Computed values

CHf₂N (space group P4/nmm, no. 129) by LAK => volume 12 Å³/atom
Fe₃Mn₂NiPt₆ (space group C2/m, no. 12) by PBEsol+DMFT (remark: not the ground state) => computed band gap 0.0 eV
Cd₂PbTe₃ (space group Pmn2₁, no. 31) by SCAN+rVV10 (remark: doubtful: it includes the strain energy of another functional's geometry) => formation energy -0.3 eV/atom
ordered Ge₀.₅Si₀.₅S₂ (space group I4̄, no. 82) by PET-OMat-S (machine-learned potential) => volume 24 Å³/atom
GaO₆RuSr₂ (space group Fm3̄m, no. 225) by SevenNet-0 (machine-learned potential) (remark: not the ground state) => longitudinal speed of sound in a polycrystal 6.356 km/s, transverse speed of sound in a polycrystal 3.414 km/s, elastic Debye temperature 490.2 K
L12 GeMn₃ (space group Pm3̄m, no. 221), -2.4% uniaxial strain along [001] by PBEsol+DMFT => computed band gap 0.0 eV; vs expt.: unstrained GeMn3 (phase not stated): band gap 0 eV (a metal, no gap)
BeSeTe₃Zn₃ (space group Amm2, no. 38) by r2SCAN => density 5.418 g/cm³, mean distance to the nearest neighbour 2.461 Å, lattice constant a 4.164 Å, lattice constant b 8.327 Å, lattice constant c 11.79 Å, mean distance from the Be site to its 4 nearest neighbours 2.466 Å
TaCuAl (space group Imma) by EAM (force field) (remark: doubtful: it relaxed to a cell whose proportions differ from the given one's by over 8%) => volume 15 Å³/atom